HSE06 run on B2 InRh, nickel replacing rhodium, 12.5% Ni finished: electronic density of states near the Fermi level (within about 0.4 eV) = 0.416 states/eV per atom
SOGGA run on CO2Ti6 (space group #58), neutral vacant carbon site, 36-atom cell finished: electronic density of states near the Fermi level (within about 0.4 eV) = 0.736 states/eV per atom
HSE06 run on La5Pb3Se (space group P63/mcm), neutral Se-on-Pb antisite, 36-atom cell finished: electronic density of states near the Fermi level (within about 0.4 eV) = 0.590 states/eV per atom
r2SCAN+SOC run on V3B2 (space group P4/mbm), Te substituting for B, 1 in 12 finished: electronic density of states near the Fermi level (within about 0.4 eV) = 0.388 states/eV per atom
r2SCAN+rVV10 run on Ni3AgCu2Sn2 (space group P-4m2) finished: electronic density of states near the Fermi level (within about 0.4 eV) = 0.490 states/eV per atom
r²SCAN run on Ni8Cu (space group I4/mmm), neutral Cu-on-Ni antisite (next to 2 Cu and 10 Ni), 27-atom cell finished: electronic density of states near the Fermi level (within about 0.4 eV) = 1.135 states/eV per atom, spin polarisation in the vicinity of the Fermi level = -73.72 %, net spin magnetic moment per cell = 16.46 μ_B, highest spin magnetic moment among all atomic sites = 0.782 μ_B
r2SCAN+SOC run on SbTeY2 (space group #123), bismuth replacing antimony, 1 in 8 (remark: doubtful) finished: electronic density of states near the Fermi level (within about 0.4 eV) = 0.362 states/eV per atom
r²SCAN run on Ti9VSi6 (space group P312), neutral Ti vacancy (site 3 of 4), 32-atom cell finished: electronic density of states near the Fermi level (within about 0.4 eV) = 0.657 states/eV per atom